At the r2SCAN-D4//ωB97X-D3(BJ) level, the gas-phase dissociative ionization e⁻ + ZnCl2(PMe3) → ZnCl(PMe3)⁺ + Cl + 2 e⁻ (remark: not checked against measurements) shows a 0 K thermochemical limit for the reaction of 9.98 eV.